DFT results

IrAl(001)/PbZr₀.₅Ti₀.₅O₃(001)/IrAl(001) capacitor (P4mm film, Ir-terminated electrodes) under short-circuit boundary conditions, 17 cation planes thick, ending in (Zr,Ti)O2, ordered alloy, CsCl-type IrAl strained to fit the film, abrupt single-domain model; LDA on r2SCAN+rVV10 geometries (remark: the same calculation in HSE06 missed its lab check; the electrode is strained by up to 5.7%; sensitive to the k-mesh; carriers spilled into the film in r2SCAN+rVV10, so barriers and fields reflect a pinned band edge, not the interface); electron Schottky barrier height with polarization pointing away from the interface: 0.88 eV; conduction-band offset from the electrode Fermi level (P toward the interface): -0.26 eV; hole Schottky barrier height with polarization pointing away from the interface: 1.48 eV; depth of the valence-band maximum below the electrode Fermi level (P toward the interface): 2.62 eV
TaN/o-Hf₀.₅Zr₀.₅O₂/TaN stack in short circuit ((001)-oriented Pca2_1 film, Ta-terminated (111) electrodes), 10-cation-layer ordered-alloy film, NaCl-type TaN coherently strained to it, single domain, atomically abrupt interfaces, cubic fluorite as the polarization reference; PBEsol on r2SCAN+rVV10 geometries (remark: the same calculation in HSE06 missed its lab check; an electrode reconstructed); electron Schottky barrier height with polarization pointing away from the interface: 0.85 eV; conduction-band offset from the electrode Fermi level (P toward the interface): 1.56 eV; hole Schottky barrier height with polarization pointing away from the interface: 3.20 eV; depth of the valence-band maximum below the electrode Fermi level (P toward the interface): 2.49 eV
tetragonal P4mm BaTiO₃(001) ferroelectric capacitor with Cr(001) electrodes under short-circuit boundary conditions, 17 cation layers, TiO₂-terminated, bcc Cr strained to match the film, abrupt interfaces, single domain; PBEsol in Quantum ESPRESSO on r2SCAN+rVV10 geometries (remark: the same calculation in HSE06 missed its lab check; sensitive to spin; carriers spilled into the film in r2SCAN+rVV10, so barriers and fields reflect a pinned band edge, not the interface); electron Schottky barrier height with polarization pointing away from the interface: 0.43 eV; conduction-band offset from the electrode Fermi level (P toward the interface): -0.15 eV; hole Schottky barrier height with polarization pointing away from the interface: 1.39 eV; depth of the valence-band maximum below the electrode Fermi level (P toward the interface): 1.96 eV
Al(001)/PbTiO₃(001)/SrRuO₃(001) capacitor, listed top to bottom, with SrO-ended SrRuO₃ and tetragonal P4mm PbTiO₃, in short circuit, thickness 17 cation planes, TiO₂ ending, SrRuO₃ (cubic perovskite) and Al (fcc) strained to fit the film, abrupt monodomain, downward polarization reached by spontaneous reversal of an initially upward one; HSE06 band edges on the r2SCAN+rVV10 line-up (remark: this method missed its lab check; an electrode reconstructed; carriers spilled into the film in r2SCAN+rVV10, so barriers and fields reflect a pinned band edge, not the interface); electron Schottky barrier height with polarization pointing away from the interface: 0.33 eV; conduction-band offset from the electrode Fermi level (P toward the interface): 0.33 eV; hole Schottky barrier height with polarization pointing away from the interface: 2.56 eV; depth of the valence-band maximum below the electrode Fermi level (P toward the interface): 2.56 eV